Calculated properties

polar orthorhombic hafnium oxide (Pca21), nearest-neighbor C(O)–Zr(Hf) pair, charge -1, spin 1/2, on the O site with 4 Hf at a mean 2.18 Å, about C1 symmetry, nucleus: Hf with 7 O at 2.04 to 2.25 Å, 4.22 Å from the atom with the most spin by HSE (remark: this charge is never the stable one; the electron may be partly the host's own; the isotropic part lacks core polarization) => A_iso(¹⁷⁷Hf) 9.62 MHz, ¹⁷⁷Hf dipolar HFC A_dip (A∥ = A_iso + 2A_dip) 0.58 MHz